Simulation summary

Within HSE06, N on Al's site in wurtzite AlN (P63mc) (charge -3, spin 1/2, about C1 symmetry, nucleus: Al with 4 N at 1.83 to 1.90 Å, 3.64 Å from the atom with the most spin) (remark: the isotropic part lacks core polarization) is found to have an isotropic component of the aluminum-27 hyperfine interaction of 4.92 MHz and a b(²⁷Al) = (A∥ − A_iso)/2 of 0.47 MHz.
An Al-site vacancy in theta-Al2O3 (charge -2, spin 1/2, on the Al site with 4 O at a mean 1.77 Å, about Cs symmetry, nucleus: Al with 6 O at 1.85 to 2.02 Å, 1.9 Å from the atom with the most spin, mean of 2 alike) was studied in DD-PBE0 on HSE06 geometries (remark: the isotropic part lacks core polarization), where its isotropic component of the aluminum-27 hyperfine interaction equals -24.6 MHz and its b(²⁷Al) = (A∥ − A_iso)/2 equals 1.19 MHz.